Computed values

We ran HSE06 hybrid DFT on CuSrBaAs2 [Cmc2_1] (remark: doubtful: this method may have relaxed the cell to another structure than the given one) and found that its density of states within about 0.2 eV of the Fermi level is 0.512 states/eV per atom.